Calculated properties

| Compound | System | Functional | Remark | Mean ICOHP in the starting surface of the germanium–germanium back bonds that remain intact, surface Ge subsequently bonded to 1 added I [eV] | ICOHP_avg,after of retained Ge–Ge back bonds for surface Ge coordinated by 1 added I [eV] |
|---|---|---|---|---|---|
| germanium (100) surface, initially bare with p(2×2) buckled dimers, with 3.1 × 10¹⁴ I atoms/cm² adsorbed | surface unit cell of 1.28 nm² | r2SCAN+rVV10 | from a provisional projection | -4.86 | -4.86 |